Simulation summary

crystal  case  theory  remark  segregation energy from the same sort of site in bulk NiAl (negative if bound) (most stable site) [eV]
W_Ni substitution at the Σ3 (111)[1-10] STGB in CsCl-type NiAl  1.76 solute atoms per nm²  PBEsol  not checked against measurements  -0.38